Simulation summary

| Formula | Symmetry | Case | Functional | Remark | Highest-frequency Γ mode without LO–TO splitting [cm-1] |
|---|---|---|---|---|---|
| Cu2GeY2 | No. 65 | - | SevenNet-0 (machine-learned potential) | without LO-TO splitting | 195 |
| AsCuSSi | No. 160 | - | DFT-PBEsol | without LO-TO splitting | 549 |
| Au2InNi | No. 139 | - | DFT-PBEsol | without LO-TO splitting | 175 |
| LaBiCu2O4 | P-3m1 | - | DFT-PBEsol | without LO-TO splitting | 701 |
| Al4CdIr4Li3Rh4 | No. 215 | - | SevenNet-0 (machine-learned potential) | without LO-TO splitting | 400 |
| Al2Ga3Ti3 | No. 47 | - | DFT-PBEsol | without LO-TO splitting | 330 |
| Co3NiSi4Zr2 | No. 21 | - | SevenNet-l3i5 (machine-learned potential) | without LO-TO splitting | 468 |
| C4H4O2 | No. 2 | at a pressure of 1 GPa | r2SCAN+D3(BJ) | without LO-TO splitting | 3124 |
| ordered FeGa0.2Al0.8 | No. 123 | - | SevenNet-l3i5 (machine-learned potential) | without LO-TO splitting | 338 |
| Be2Cd3Se2Te3 | No. 160 | - | PET-OMat-S (machine-learned potential) | without LO-TO splitting | 475 |
| CuRhSn3 | No. 107 | - | PET-OMat-S (machine-learned potential) | without LO-TO splitting | 157 |
| ordered Mg0.25Hg0.75Se0.5Te0.5 | No. 156 | - | PET-OMat-S (machine-learned potential) | without LO-TO splitting | 250 |
| AlGaInP3 | No. 156 | - | DFT-r2SCAN | without LO-TO splitting | 438 |
| ZrFeCoGa | F-43m | - | PET-OMat-S (machine-learned potential) | without LO-TO splitting | 236 |
| H4K2Mg | No. 139 | - | DFT-PBEsol | without LO-TO splitting | 1197 |
| Bi2HgO4 | No. 12 | - | DFT-PBEsol | without LO-TO splitting | 594 |
| Ba6Mo2N6O | No. 148 | - | DFT-PBEsol | without LO-TO splitting | 837 |
| NiPt7 | No. 225 | - | DFT-PBEsol | without LO-TO splitting | 214 |
| Sr2Zr3O8 | C2/m | - | rigid-ion Morse (force field) | without LO-TO splitting | 760 |
| Cu2Lu2PbSrTe6 | No. 38 | - | MACE-MPA-0 (machine-learned potential) | without LO-TO splitting | 146 |
| Br2Cl2MgTl2 | No. 139 | - | PET-MAD-S 1.6 (machine-learned potential) | without LO-TO splitting | 288 |
| I5RbZn2 | No. 5 | - | SevenNet-l3i5 (machine-learned potential) | without LO-TO splitting | 194 |
| La3NiRu2Sn3 | No. 189 | - | DFT-PBEsol | without LO-TO splitting | 183 |
| MgTaRu2 | P4/mmm | - | DFT-HSE06 | without LO-TO splitting | 326 |